DFT results

a 6-layer stack of WS2 in AbA BcB CaC BcB CaC AbA stacking, sites lettered from the bottom, anions in capitals | optB86b-vdW (remark: not checked against measurements) | van der Waals gap between the facing atomic planes of layers 1 and 2 from the bottom: 3.067 Å | van der Waals gap between the facing atomic planes of layers 2 and 3 from the bottom: 3.065 Å | van der Waals gap between the facing atomic planes of layers 3 and 4 from the bottom: 3.065 Å | van der Waals gap between the facing atomic planes of layers 4 and 5 from the bottom: 3.066 Å | van der Waals gap between the facing atomic planes of layers 5 and 6 from the bottom: 3.067 Å
6-layer MoS$_2$ stack with AbA CaC AbA BcB AbA BcB stacking, stacking sequence read from the bottom up, capital letters denote anions | optB86b-vdW (remark: not checked against measurements) | van der Waals gap between the facing atomic planes of layers 1 and 2 from the bottom: 3.039 Å | van der Waals gap between the facing atomic planes of layers 2 and 3 from the bottom: 3.036 Å | van der Waals gap between the facing atomic planes of layers 3 and 4 from the bottom: 3.035 Å | van der Waals gap between the facing atomic planes of layers 4 and 5 from the bottom: 3.036 Å | van der Waals gap between the facing atomic planes of layers 5 and 6 from the bottom: 3.039 Å
5-layer stack of H-MoTe2 in AbA BcB CaC BcB CaC stacking, stacking sequence read from the bottom up, capital letters denote anions | rev-vdW-DF2 (remark: not checked against measurements; sensitive to the choice of valence shells) | van der Waals gap between the facing atomic planes of layers 1 and 2 from the bottom: 3.436 Å | van der Waals gap between the facing atomic planes of layers 2 and 3 from the bottom: 3.441 Å | van der Waals gap between the facing atomic planes of layers 3 and 4 from the bottom: 3.445 Å | van der Waals gap between the facing atomic planes of layers 4 and 5 from the bottom: 3.442 Å
a 4-layer stack of GaS in AbbA BccB CbbC BccB stacking, sites lettered from the bottom, anions in capitals | LDA (remark: not checked against measurements) | van der Waals gap between the facing atomic planes of layers 1 and 2 from the bottom: 3.014 Å | van der Waals gap between the facing atomic planes of layers 2 and 3 from the bottom: 3.056 Å | van der Waals gap between the facing atomic planes of layers 3 and 4 from the bottom: 3.058 Å
5-layer stack of InSe in AbbA CaaC AbbA BccB CaaC stacking, stacking sequence read from the bottom up, capital letters denote anions | rev-vdW-DF2 (remark: not checked against measurements; sensitive to the choice of valence shells) | van der Waals gap between the facing atomic planes of layers 1 and 2 from the bottom: 3.012 Å | van der Waals gap between the facing atomic planes of layers 2 and 3 from the bottom: 3.006 Å | van der Waals gap between the facing atomic planes of layers 3 and 4 from the bottom: 3.005 Å | van der Waals gap between the facing atomic planes of layers 4 and 5 from the bottom: 3.010 Å
6-layer stack of BN in Ab Ca Bc Ca Ab Bc stacking, stacking sequence read from the bottom up, capital letters denote anions | r²SCAN+rVV10 | van der Waals gap between the facing atomic planes of layers 1 and 2 from the bottom: 3.277 Å | van der Waals gap between the facing atomic planes of layers 2 and 3 from the bottom: 3.260 Å | van der Waals gap between the facing atomic planes of layers 3 and 4 from the bottom: 3.258 Å | van der Waals gap between the facing atomic planes of layers 4 and 5 from the bottom: 3.263 Å | van der Waals gap between the facing atomic planes of layers 5 and 6 from the bottom: 3.277 Å